First-principles data

Within r²SCAN+rVV10, tetragonal Cu2SnTe4 (I-42m, #121) is found to have a Vzz(Cu) of -0.28 ×10²¹ V/m², an EFG asymmetry parameter η at the Cu site of 0.00, a magnitude of e²qQ/h at the Cu site of 1.48 MHz, a highest-frequency Cu NQR line of 0.742 MHz, a Vzz(Sn) of 1.74 ×10²¹ V/m² and an EFG asymmetry parameter η at the Sn site of 0.00.
rhombohedral SrRhF6 (R-3, #148) was studied in r2SCAN, where its average Bader charge of Sr equals 1.77 e, its average Bader charge of Rh equals 2.04 e and its average Bader charge of F equals -0.64 e.